Simulation summary

Q: What does r2SCAN meta-GGA give for vanadium antimonate (VSbO4) (space group #109)?
A: The effective mass of holes in the a–b plane is 2.5 m₀ and the m*h,∥c is 5.9 m₀.

Q: What does r2SCAN meta-GGA give for Ca2 In3 Zn2 (space group #63)?
A: The ε1 at 633 nm is 0.00 and the ε2 at 633 nm is 23.

Q: What does r2SCAN meta-GGA give for Rh1 Sb1 Y1 (space group #62)?
A: The worst-axis resistivity scaling figure of merit ρ0 × λ is 32.0 ×10⁻¹⁶ Ω m².

Q: What does r2SCAN meta-GGA give for Ca1 In5 Pd1 Pt1 (space group #44)?
A: The Fermi-level DOS including spin-orbit effects is 0.30 per eV per atom.